DFT results

When TaNb2Ge6 in #21 is calculated with LDA, the density of states within about 0.4 eV of the Fermi energy is 0.350 states/eV per atom.